| Crystal | Space group | Case | expt. | Method | Remark | Result |
|---|---|---|---|---|---|---|
| Sn2S3 | R-3 | - | Sn2S3 (orthorhombic, Pnma): formation enthalpy -263.6 kJ/mol (298 K) | rev-vdW-DF2 | - | formation energy -0.46 eV/atom |
| (1 1 0)-oriented Zr2TiNbN4 surface | P4mm | 6.7 Å film | - | r2SCAN+SOC | doubtful: it includes the strain energy of another functional's geometry | surface energy 1.44 J/m2 |
| K2MnHgCl6 | P-1 | - | - | r2SCAN | not the ground state | lattice constant a 7.040 Å; lattice constant b 7.128 Å; lattice constant c 7.198 Å |
| MnVSe3 | Pm | v_{Mn} (q = 0) center, 30-atom cell | - | rVV10 | doubtful | largest spin moment on one atom 3.076 μB |